{"compound": "UTl₂S₃", "space_group": "P2₁/m", "method": "r2SCAN+rVV10", "average atomic basin volume of thallium from Bader analysis [Å3]": 30.8, "average atomic basin volume of uranium from Bader analysis [Å3]": 19.9, "average atomic basin volume of sulfur from Bader analysis [Å3]": 28.5}
{"compound": "AuAlBr3Cl", "space_group": "P1", "method": "r2SCAN+rVV10", "energy separation ΔE to the next valence band [eV]": 0.77}